Simulation summary

formula & symmetry & case & functional & remark & in-plane migration volume ΔV_m (basal plane) [Å3] & ν* (Vineyard), ⊥ c [THz] & magnitude of the imaginary frequency at the saddle point for basal-plane migration [THz] \\
\hline
LaSi2 & I41/amd & interstitial Si & DFT-r2SCAN & not checked against measurements; a lower path may exist & 10.8 & 8.4 & 1.3 \\